First-principles data

the product complex of the gas-phase ligand exchange Si(OCH3)4 + Al(CH3)3 → Si(CH3)(OCH3)3 + Al(CH3O)(CH3)2, singlet | ωB97X-D3(BJ) | entropy minus the summed entropies of the isolated reactants, all at 1 bar and 298 K: -183.6 J/(mol K) | oxygen–aluminum interatomic distance for the additional bond joining the reactants: 1.93 Å | Mayer bond index of the additional O–Al bond joining the two reactants: 0.48 | q_Hirshfeld (first reactant fragment): 0.04 e
O site occupied by H in a stack of amorphous SiO₂ between two Mo(110) contacts with an extra 1.8 O per nm², 1.1 Å from the electrode's outer plane at interface 1, at a site bonded to 2 Mo + 1 Si, 8.9×10¹³ per cm² | LAK (remark: one site in one model; the defect moves or rebonds away from this site; includes a wider rearrangement of the stack; not checked against measurements) | defect formation energy for electrons exchanged with the electrode Fermi level, with respect to H₂ and O₂ molecules: 3.66 eV
AlIr in Pm3̄m, cubic, V_Al–S complex, S next to 6 Ir and 2 Al | r²SCAN (remark: the real crystal is probably full of vacancies, unlike this ideal one) | S Bader charge: -0.50 e | volume of the S atom's Bader basin: 13.6 Å3
porous carbon-doped oxide (SiCOH) with a methyl-to-silicon ratio of 2:3 (Si₂₇C₁₈O₄₅H₅₄ supercell), one Kr atom, at one cell's lowest site, centred 3.15 Å from the nearest atom of the undisturbed glass, closest contact Kr to H 3.21 Å | rev-vdW-DF2 on r²SCAN+rVV10 geometries (remark: not checked against measurements; the glass is a bond-switching model) | dissolution energy (referenced to the free gas, negative if favorable): -0.25 eV
cubic Sc₂O₃ in Ia3̄, cubic, point defect Znᵢ | r²SCAN with HSE06 band edges (remark: a lower state may be missing; such peaks were too low in GaN) | luminescence band maximum for radiative capture of a hole by the defect with charge 0: 3.09 eV
HfO₂ in Pca2₁, orthorhombic, tungsten–vacancy pair moving on the hafnium sublattice, path: the lowest for long-range travel along one line, charge -2 | r²SCAN (remark: a rival form or path lies close; not checked against measurements) | migration barrier at a hydrostatic volumetric strain of -1.5%: 2.915 eV | migration barrier at a hydrostatic volumetric strain of +1.5%: 2.940 eV | migration energy at -2% biaxial strain in the (001) plane: 2.596 eV | migration energy at +2% biaxial strain in the (001) plane: 3.260 eV | diffusion barrier under uniaxial [100] loading, strain -1%: 2.943 eV | diffusion barrier under uniaxial [100] loading, strain +1%: 2.908 eV
a-InGaZnO (In:Ga:Zn = 1:2:1), O atom (bonded to 1 Ga and 2 Zn at 1.80 to 1.97 Å), defect-free, quenched sample 2 | r²SCAN with semicore states (remark: such values missed their lab check; a learned potential made the glass; the sign means little, as η is near 1) | ¹⁷O QCC (C_Q): -4.17 MHz
ZnGaInO₄ in P2/m, monoclinic, point defect Pt_Ga, Ga and Zn ordered in rows, charge +2, spin 1/2, about C1 symmetry, nucleus: O with 1 Pt at 1.91 Å, 1 Ga at 1.93 Å and 1 Zn at 2.11 Å, 1.91 Å from the atom with the most spin | r²SCAN on HSE06 geometries | ¹⁷O C_Q: 9.59 MHz | integrated spin magnetization in the atom's Voronoi volume: 0.116 electrons
TiSi₂ in Fddd, orthorhombic, platinum impurity atoms dissolved, rich limits set by the pure elements or spontaneous vacancies, ignoring other compounds | PBEsol on r²SCAN geometries (remark: not checked against measurements) | equilibrium activation energy for diffusion by the interstitial mechanism, relative to its most stable site (Ti-rich limit): 3.04 eV | equilibrium activation energy for diffusion by the interstitial mechanism, relative to its most stable site (Si-rich limit): 3.74 eV
Si₀.₅Ge₀.₅(100)-(2×1):H with one H per dimer atom, F atom (in C5H3F6O2; bonded to C; one of 6 alike) of reacted hexafluoroacetylacetone (enol) (turned into C5H3F6O2 (with H from the slab, on Si)), coverage 0.82 per nm² | r²SCAN ΔSCF on r²SCAN+rVV10 geometries (remark: not checked against measurements; one random arrangement of the alloy; other products may be lower) | core-level shift (CLS) of F 1s with respect to F bound to C and 1.34 Å from its heavy neighbour in the free hexafluoroacetylacetone molecule: -1.85 eV | initial-state part of the F 1s shift (relative to F bonded to C in gaseous Hhfac, 1.34 Å from its heavy neighbour): -0.95 eV | final-state (screening) part of the F 1s shift (relative to F bonded to C in gaseous Hhfac, 1.34 Å from its heavy neighbour): -0.90 eV
reaction CH₃OH* + Cl* → CH₃O* + HCl* on the Mo(111) surface | harmonic transition-state theory on rev-vdW-DF2 (remark: this method missed its lab check on barriers; freeing the products takes more than this barrier; a lower minimum lies just before the saddle; no saddle was found on the path; a reactant or product has no intact minimum) | log10 of the forward rate constant in s⁻¹ at 200 °C, per site at unit coverages: 1.1 | log10 of the forward rate constant in s⁻¹ at 300 °C, per site at unit coverages: 3.5 | log10 of the forward rate constant in s⁻¹ at 400 °C, per site at unit coverages: 5.2
the transition state of the gas-phase protolysis MoCl4 + HI → MoCl3I + HCl, triplet path | ωB97X-D3(BJ) | breaking molybdenum–chlorine bond distance: 2.51 Å | Mo–Cl Mayer BO (bond being broken): 0.53 | breaking hydrogen–iodine bond distance: 2.44 Å | H–I Mayer BO (bond being broken): 0.13 | Mo···I separation in the nascent bond: 2.70 Å | MBO of the forming Mo–I bond: 0.94